Simulation summary

crystal & system & functional & work function [eV] \\
\hline
PdNi$_5$ & (100)-cut slab, film thickness ~8 Å, {110}-oriented with respect to the parent cubic axes, Mn in place of the outermost Ni & r²SCAN & 3.62 \\